r²SCAN gives neutral Ti(Nb) (site 2 of 2) in C4 Mo1 Nb2 Ti1 in I-4m2, tetragonal (vs. pure elements, 32 atoms/cell) a formation enthalpy of -0.97 eV.
SevenNet-0 (machine-learned potential) predicts that neutral V(Pt) (site 3 of 5) in Fe1 Pt14 Ta1 in P4/mmm, tetragonal (vs. pure elements, 32 atoms/cell) has a formation enthalpy of 0.96 eV.
r²SCAN gives neutral Se(In) in a sheet of In1 Se2 (In-rich limit, 24-atom supercell) a formation enthalpy of 3.57 eV.
r²SCAN gives neutral V(Te) in Rb2 Se2 Te1 in Cc, monoclinic (vs. pure elements, 30 atoms/cell) a formation enthalpy of 1.94 eV.
PET-OMat-S (machine-learned potential) gives neutral Zr(Y) in O5 Y2 Zr1 in C2/c, monoclinic (vs. pure elements, 32 atoms/cell) a formation enthalpy of 1.10 eV.
optB88-vdW gives neutral Nb(Mo) (next to 6 As, 3 Mo and 2 Nb) in As6 Mo3 Nb1 in Cm, monoclinic (vs. pure elements, 30 atoms/cell) (remark: doubtful: it includes the strain energy of another functional's geometry) a formation enthalpy of -0.41 eV.
GGA-PBEsol predicts that neutral V(Ge) (6-fold site) in Ge2 O8 Ti1 Zr1 in Cm, monoclinic (vs. pure elements, 36 atoms/cell) has a formation enthalpy of 11.24 eV.
HSE gives neutral C(i) in Al1 Ca1 Pt2 Si1 in P4/nmm, tetragonal (vs. pure elements, 30 atoms/cell) (remark: doubtful: it includes the strain energy of another functional's geometry) a formation enthalpy of 1.81 eV.
GAM gives neutral V(Nb) in Au1 Nb6 Ni1 in Pm-3, cubic (vs. pure elements, 32 atoms/cell) (remark: doubtful: it includes the strain energy of another functional's geometry) a formation enthalpy of 3.24 eV.
vdW-DF3-opt2 gives neutral V(Ir) (7-fold site) in Ir7 Ni2 Y3 in C2/m, monoclinic (vs. pure elements, 36 atoms/cell) (remark: doubtful: it includes the strain energy of another functional's geometry) a formation enthalpy of 1.97 eV.
GGA-PBEsol gives neutral V(N) (next to 1 Al) in Al2 As1 In4 N5 in Cm, monoclinic (vs. pure elements, 36 atoms/cell) a formation enthalpy of 2.16 eV.
HSE gives neutral V(Ti) (site 1 of 2) in C8 Nb3 Ta1 Ti4 in C2/m, monoclinic (vs. pure elements, 48 atoms/cell) (remark: doubtful: it includes the strain energy of another functional's geometry) a formation enthalpy of 7.02 eV.
PET-OMAD-S (machine-learned potential) predicts that neutral Vac(C) (site 2 of 5) in C5 Mo1 Ti2 V2 in R3m, rhombohedral (vs. pure elements, 40 atoms/cell) has a formation enthalpy of 0.06 eV.
PBEsol+D3(BJ) predicts that a neutral Se-on-Te antisite (site 4 of 4) in In8Te4Se3S in P3m1 (48-atom cell, from the pure elements) (remark: doubtful: it includes the strain energy of another functional's geometry) has a formation enthalpy of -0.30 eV.
TM predicts that neutral Zn(i) in Al2 Te6 Zn3 in R3, rhombohedral (vs. pure elements, 33 atoms/cell) (remark: doubtful: it includes the strain energy of another functional's geometry) has a formation enthalpy of 1.17 eV.
rVV10 predicts that neutral Se(Pt) (site 1 of 4) in Pt4 S3 Se7 Ti1 in P3m1, trigonal (vs. pure elements, 45 atoms/cell) has a formation enthalpy of 1.52 eV.
r2SCAN+D3(BJ) gives neutral As(i) in Al5 As7 Ga2 in Cm, monoclinic (vs. pure elements, 42 atoms/cell) (remark: doubtful: it includes the strain energy of another functional's geometry) a formation enthalpy of 3.55 eV.
PET-MAD-S 1.6 (machine-learned potential) gives neutral Ru(Lu) in Ge6 Lu4 Ru7 in Im-3m, cubic (vs. pure elements, 34 atoms/cell) a formation enthalpy of 2.95 eV.
MACE-MPA-0 (machine-learned potential) gives neutral V(Te) (next to 2 Ni) in Ni1 Sn1 Te4 in P2/m, monoclinic (vs. pure elements, 24 atoms/cell) a formation enthalpy of 0.57 eV.
HSE predicts that neutral Ar(i) in Al1 C2 Cs1 O6 in R-3, rhombohedral (vs. pure elements, 40 atoms/cell) has a formation enthalpy of 1.77 eV.
SG4 predicts that neutral Ge(Ir) (10-fold site) in Ge7 Ir5 in I4mm, tetragonal (Ge-rich limit, 36-atom supercell) (remark: doubtful: it includes the strain energy of another functional's geometry) has a formation enthalpy of 0.14 eV.
r²SCAN gives neutral Zn(Ga) in Ga2 Sr1 Zn3 in P6/mmm, hexagonal (vs. pure elements, 36 atoms/cell) a formation enthalpy of -0.09 eV.
GGA-PBEsol gives neutral As(S) (site 2 of 2) in As3 P1 S4 Y8 in R-3m, rhombohedral (vs. pure elements, 32 atoms/cell) a formation enthalpy of 1.10 eV.
rVV10 predicts that neutral Vac(Hf) (site 3 of 3) in Hf3 S8 V1 in P2/m, monoclinic (vs. pure elements, 24 atoms/cell) has a formation enthalpy of 7.14 eV.
GGA-PBEsol gives a neutral O vacancy (site 3 of 4) in FePO4 in P-1 (36-atom cell, from the pure elements) a formation enthalpy of 4.09 eV.
r²SCAN predicts that neutral V(Zr) (site 1 of 2) in In1 Zr3 in I4/mmm, tetragonal (Zr-rich limit, 36-atom supercell) has a formation enthalpy of 2.32 eV.
GGA-PBEsol gives neutral V(Cu) (site 4 of 4) in Au5 Cu7 in C2/m, monoclinic (Au-rich limit, 36-atom supercell) a formation enthalpy of 0.83 eV.
DFT-LDA gives neutral Mg(La) in Ag4 Ca1 La1 Mg2 in R-3m, rhombohedral (vs. pure elements, 32 atoms/cell) (remark: doubtful: it includes the strain energy of another functional's geometry) a formation enthalpy of 0.92 eV.
GGA-PBEsol gives a neutral Co vacancy (next to 2 Co and 10 Pt) in Co3Pt5 in Cmmm (32-atom cell, Co-rich) a formation enthalpy of 1.14 eV.
DFT-LDA gives a neutral Se-on-Sn antisite in HfSn2Se6 in P-3m1 (36-atom cell, from the pure elements) (remark: doubtful: it includes the strain energy of another functional's geometry) a formation enthalpy of 1.51 eV.
GGA-PBEsol gives neutral V(Al) (next to 2 As and 2 P) in Al2 As1 P1 in C2, monoclinic (vs. pure elements, 36 atoms/cell) (remark: doubtful: the cell, or its vacuum, may be too small for this result) a formation enthalpy of 4.00 eV.
PET-OMAD-S+D3(BJ) (machine-learned potential) predicts that a neutral N vacancy (site 4 of 4) in YSc4GaN6 in P2/m (24-atom cell, from the pure elements) has a formation enthalpy of 4.43 eV.